DFT results

compound  symmetry  system  method  remark  result
Mg2TiSiO6  #146  -1.6% equibiaxial strain in (10-10)  DFT (LDA)  -  theoretical smallest direct gap 3.468 eV
ordered ZrS1.4Se0.6  #156  -  PBE+D3(BJ)  -  formation energy -1.6 eV/atom
TaNbC2  Pmmn  -  SevenNet-l3i5 (machine-learned potential)  -  shear modulus (Hill average) 161.7 GPa; Young's modulus (Hill average) 413.4 GPa; Poisson's ratio (Hill average) 0.279; longitudinal speed of sound in a polycrystal 6.954 km/s; transverse speed of sound in a polycrystal 3.852 km/s; elastic Debye temperature 568.5 K
K2Na4Mn3O6  C2/c  -  PBE+U  -  largest spin moment on one atom 4.510 μB
half-Heusler HfNiSi  -  -  hybrid DFT (HSE06)  -  theoretical smallest direct gap 1.617 eV
TiO2-II  -  -1% uniaxial strain parallel to [010]  Buckingham (force field)  -  energy relative to the unstrained cell 0.728 meV/atom; uniaxial stress, positive in tension -2.352 GPa
Sc3InBN5  I4mm  -  DFT-PBEsol  -  density 4.995 g/cm³; mean distance to the nearest neighbour 1.917 Å; lattice constant a 3.221 Å; lattice constant c 21.18 Å; mean distance from the B site to its 6 nearest neighbours 2.033 Å
SiMoO5  Amm2  -  DFT-PBEsol  -  volume 11 Å³/atom
Sn5C3Ge2  Imm2  -  DFT-PBE  -  theoretical band gap 0.0 eV
K2NaAsCl6  #225  pressurized to 1 GPa  DFT-PBEsol  -  theoretical band gap 3.0 eV
WSe3  #221  -  DFT (LDA)  -  bulk modulus 89 GPa
In2GaAl2N5  #160  -  PET-MAD-S 1.6 (machine-learned potential)  without LO-TO splitting  highest zone-center phonon frequency 800 cm-1